Calculated properties

At the r²SCAN+rVV10 level, a surface O atom (bonded to Al, and to Mo of the adsorbate; 2.1 Å below the adsorbate-free surface's top heavy atom) beside intact adsorbed MoF6 on amorphous Al₂O₃ with a surface OH density of 7.2 nm⁻² (areal coverage of 0.90 per square nanometer) (remark: one small patch, and a learned potential made the glass; the surface is metastable, as it has a lower form; includes a rearrangement of the slab; at best metastable, as a reacted form is lower; a bond of the surface opens) shows an oxygen–aluminum bond length of 1.90 angstrom and a length of the O-Mo bond to the adsorbed species of 1.84 angstrom.